PbZrO2Se in P4/mmm, #123
functional: DFT (r2SCAN)
electron band mass: 0.16 m0

HfZr3Se8 in Amm2, #38
functional: DFT-PBE
electron band mass: 0.57 m0

Ga4AlP4As in Imm2, -0.8% biaxial strain in the (001) plane
functional: DFT-PBEsol
electron band mass: 0.35 m0

AlSbO4 in P3121
functional: DFT-PBEsol
electron band mass: 0.47 m0